r²SCAN predicts that CuPtNiGa (P4/nmm, No. 129) (with the lattice vectors of PtAuNiGa) has a near-Fermi-level density of states (DOS, window half-width ≈ 0.2 eV) of 0.440 states/eV per atom.

PBEsol gives HfVSb (I4/mmm) a near-Fermi-level density of states (DOS, window half-width ≈ 0.2 eV) of 0.555 states/eV per atom.

r²SCAN gives SrCaSn₄ (P2/m, No. 10) (remark: doubtful) a near-Fermi-level density of states (DOS, window half-width ≈ 0.2 eV) of 0.104 states/eV per atom.

LDA gives CuSn (I4/mmm, No. 139) a near-Fermi-level density of states (DOS, window half-width ≈ 0.2 eV) of 0.351 states/eV per atom and an average Fermi velocity of 10.32 10⁵ m/s.

PBEsol gives YWF₆ (Fm3̄m, No. 225) ((001) plane strained biaxially by +1%) a near-Fermi-level density of states (DOS, window half-width ≈ 0.2 eV) of 1.610 states/eV per atom, a total energy per atom referenced to zero strain of 2.484 meV/atom and a ⟨σ∥⟩ (tension positive) of 2.453 GPa.

PBEsol predicts that Rh4Zn3As (I4/mmm) has a near-Fermi-level density of states (DOS, window half-width ≈ 0.2 eV) of 0.264 states/eV per atom, a Hill-averaged shear modulus GH of 80.19 GPa, a Young's modulus E in the Hill approximation of 212.8 GPa, an elastic modulus C11 of 329.1 GPa, an elastic modulus C12 of 136.8 GPa and an elastic modulus C13 of 156.2 GPa.

PBEsol predicts that AgInSn₅ (P4/mmm, No. 123) has a near-Fermi-level density of states (DOS, window half-width ≈ 0.2 eV) of 0.519 states/eV per atom, an elastic modulus C11 of 51.91 GPa, an elastic modulus C12 of 58.27 GPa, an elastic modulus C13 of 48.41 GPa, an elastic modulus C33 of 49.88 GPa and an elastic modulus C44 of 9.77 GPa.

vdW-DF-C09 gives YCo2Si2 (I4/mmm) (at 20 GPa) a near-Fermi-level density of states (DOS, window half-width ≈ 0.2 eV) of 0.504 states/eV per atom.

HISS predicts that Fe₄Pt₃Pd (C2/m, No. 12) has a near-Fermi-level density of states (DOS, window half-width ≈ 0.2 eV) of 0.234 states/eV per atom, a spin polarisation in the vicinity of the Fermi level of -21.01 % and a maximum spin magnetic moment on a single atom of 3.499 μB.

r²SCAN predicts that Ni8Ga (I4/mmm) has a near-Fermi-level density of states (DOS, window half-width ≈ 0.2 eV) of 1.007 states/eV per atom, a spin polarisation in the vicinity of the Fermi level of -62.78 %, a Hill-averaged shear modulus GH of 94.54 GPa, a Young's modulus E in the Hill approximation of 246.5 GPa, an elastic modulus C11 of 366.6 GPa and an elastic modulus C12 of 92.14 GPa.

r²SCAN gives Sr₂FeIr₄Ge₃ (P4̄m2, No. 115) a near-Fermi-level density of states (DOS, window half-width ≈ 0.2 eV) of 0.484 states/eV per atom, a spin polarisation in the vicinity of the Fermi level of -28.76 % and a maximum spin magnetic moment on a single atom of 3.240 μB.

PBEsol predicts that VFe₃ (Pm3̄m, No. 221) (remark: doubtful) has a near-Fermi-level density of states (DOS, window half-width ≈ 0.2 eV) of 0.966 states/eV per atom, an average Fermi velocity of 3.654 10⁵ m/s, a spin polarisation in the vicinity of the Fermi level of -34.63 %, a Hill-averaged shear modulus GH of 106.9 GPa, a Young's modulus E in the Hill approximation of 279.9 GPa and an elastic modulus C11 of 316.8 GPa.